Computed values

compound; symmetry; case; theory; remark; result
gas-phase dissociative electron attachment e⁻ + ZnH(OSiMe3) → Zn(OSiMe3) + H⁻; -; -; ωB97M-V//ωB97X-D3(BJ); not checked against measurements; 0 K thermochemical threshold energy 2.77 eV
interstitial H near the interface of SiO2 with GaN of either polarity; -; 4.8 Å from interface 2 toward the GaN bulk, N-polar GaN(000-1) in contact with SiO2, +1 charge state bonded to 1 N, -1 charge state bonded to 3 Ga; TASK; "one site in one model; the same calculation in HSE06 missed its lab check"; spacing of the (q/q−1) and (q+1/q) charge transition levels, U_eff = ε(q/q−1) − ε(q+1/q), at q = 0 -2.26 eV
•As≡Ga3 center near the interface of HfO2 on GaAs(110); -; depth 1.1 Å in GaAs, interface 2 = lower (110) GaAs face meeting HfO2; HISS; "one site in one model; shallow levels aren't counted"; "charge state with minimum formation energy at the GaAs VBM 0.00 e; charge state with the lowest formation energy for EF at the CBM of GaAs -1 e"
gas-phase formation of MoH(O)F3 and SiH3SiH2F from MoOF4 and Si2H6 via ligand exchange; -; -; PW6B95-D3(BJ)//ωB97X-D3(BJ) (ωB97X-V for some structures); not checked against measurements; singlet TS enthalpy relative to isolated reactants (T = 298 K) 72.0 kJ mol⁻¹
amorphous-state HfF4; -; reaction Hf* + 4 F* + 4 Al(CH3)3(g) → Hf vacancy + Hf(CH3)4(g) + 4 AlF(CH3)2(g) at a top Hf atom (originally bonded to 6 F), surface unit cell of 1.39 nm²; r²SCAN+rVV10; "this method missed its lab check on which materials etch; one site of one small amorphous model"; overall reaction energy per atom removed 4.17 eV
otherwise bare GaN(11-20); -; "reaction H2(g) + Cl* → H* + HCl(g) (exchange with a surface group; the molecule's H atom bonds to the surface group's Cl atom, and the rest of the molecule stays on the surface) at a surface Ga atom, adjacent N-H group, surface supercell of 1.14 nm²"; r²SCAN+rVV10; the saddle covers only part of the step; "R(H-Cl) in the transition-state geometry, new bond 2.97 Å; d(H–H) at the TS (bond cleaved) 0.75 Å; transition-state interatomic distance of the Ga–Cl bond broken in the reaction 2.98 Å; lower bound on the imaginary frequency of the transition state 123 cm⁻¹"
YNb6Sn6; P6/mmm; r2SCAN structure; HSE06 + Boltzmann transport with a constant mean free path; the same calculation in r2SCAN missed its lab check; "Hall carrier concentration nH at 295 K (from the magnitude of the mean RH) 0.371 ×10²² cm⁻³; carrier Hall mobility normalised to a mean free path of 1 nm at 295 K 3.41 cm² V⁻¹ s⁻¹"
polar orthorhombic HfO2 (space group 29) with a cation-site Si fraction of 3.12%; -; all stresses relaxed to zero, one SQS model Hf31SiO64, homogeneous (not domain-wall) switching with polar and spacer layers swapped; DFT-r2SCAN; not checked against measurements; "energy difference between the reversed and initial states at fixed dopant positions 0.1 meV per formula unit; Psp (half the switching charge along c) 46.4 μC/cm2"
gas-phase dissociation OEt⁻ → MeCHO + H⁻; -; parent molecule: ethoxyl radical; ωB97M-V//ωB97X-D3(BJ); not checked against measurements; 0 K dissociation energy 1.50 eV
4H-SiC; -; N–F defect pair (N_C–F_i), 4H polytype, charge +1, spin 1/2, on the quasi-cubic site of C, about Cs symmetry, nucleus: Si with 4 C at 1.87 to 1.88 Å, 3.94 Å from the atom with the most spin, mean of 2 alike; DD-PBE0 on HSE06 geometries; this charge is never the stable one; site spin magnetisation (Voronoi-cell integration) 0.007 electrons
isolated neutral B–Pb diatomic system; -; zero of energy at infinitely separated atoms, lowest electronic state obtained; scalar-relativistic PBE0; "not checked against measurements; lacks spin-orbit coupling, which matters here"; "interaction energy at a separation of 0.8 Å 142.2 eV; interaction energy at a separation of 0.9 Å 88.71 eV; interaction energy at a separation of 1 Å 56.60 eV; interaction energy at a separation of 1.1 Å 36.49 eV; interaction energy at a separation of 1.2 Å 23.44 eV; interaction energy at a separation of 1.3 Å 14.75 eV"
In-substituted anatase TiO2 with 4 In on the Ti sublattice and 2 vacancies on the O sublattice per 8 f.u.; -; minimum-energy configuration among those examined, no residual stress, sp. gr. C2/m, anatase parent-cell axes (a ≤ b); r²SCAN+rVV10; "this method missed its lab check; the anatase cell is partly reconstructed"; "soft-mode wavenumber along a 139 cm⁻¹; b-axis soft-mode frequency 245 cm⁻¹; soft-mode frequency along the c axis 139 cm⁻¹; ratio of the soft-mode dielectric strength to the ionic permittivity along a 0.22; fractional soft-mode contribution to ε_ion along b 0.34; ratio of the soft-mode dielectric strength to the ionic permittivity along c 0.17"
Mo vacancy on Al/Mo-terminated A15 Mo3Al(211); -; most stable termination, unreconstructed; RPBE; "the same calculation in r2SCAN missed its lab check on pure metals' adatoms; this ideal face wouldn't be stable in equilibrium"; "migration barrier perpendicular to [01-1] 1.82 eV; activation energy for diffusion perpendicular to [01-1] (formation + migration), stoichiometric crystal at 300 °C 2.13 eV"
bare tungsten(110); -; inhibitor layer of benzoic acid (bound by PhCOOH → C7H5O2* + ½ H2), 1.48 nm² surface unit cell; RPBE//r²SCAN+rVV10; r2SCAN+rVV10 missed its lab check on layers' densities and losses; θ_sat, until sites run out or further molecules gain over 2.0 eV less than the first 2.0 molecules per nm²
Σ19(331)[1-10] symmetric tilt GB in bcc Nb; -; -; DFT-PBEsol; "not checked against measurements; the work of separation may be too high; may not be converged; may depend on the cell's size"; work of separation, W_sep 3.87 J m⁻²
aqueous [Cr(HO2)2(OH)(H2O)3]; -; "octahedral, quartet, ligand bound by 2 O, protonated at O ×2; ligand, in any protonation state: peroxide"; ωB97M-V/SMD//B3LYP-D4 with 12 explicit outer waters; -; summed IAO partial charge of the outer waters 0.06 e